Computed values

| Formula | Symmetry | Theory | Theoretical minimum direct energy gap [eV] |
|---|---|---|---|
| Bi1 Nb1 O6 Pb2 | Pmm2, No. 25 | mBJ | 2.562 |